Task: estimate the r2SCAN+rVV10 result for Ca(OCN)₂ [C2/m].
Answer: static dielectric constant 6.9

Task: estimate the r2SCAN meta-GGA result for NaAlSi3O8 [C2].
Answer: static dielectric constant 5.6
In the lab, NaAlSi3O8 (phase not stated) shows a static permittivity of 5.5 (ceramic, microwave frequency).

Q: What does r2SCAN meta-GGA give for Pr4Sc3Rh5O18 [P21]?
A: The static dielectric constant is 18.1.

Task: estimate the HSE06 hybrid DFT result for rhombohedral CsGeCl₃.
Answer: static dielectric constant 14.5

Task: estimate the r2SCAN+D4 result for YBi₂O₃Cl₃ [C2/m].
Answer: static dielectric constant 23.7

Task: estimate the r2SCAN+rVV10 result for SrBi2S4 [R-3m].
Answer: static dielectric constant 34.3

Task: estimate the r2SCAN+rVV10 result for LiSrAs [Pnma].
Answer: static dielectric constant 17.0

Q: What does r2SCAN meta-GGA give for K₄Ta₄Si₃O₁₈ [P-43m]?
A: The static dielectric constant is 17.0.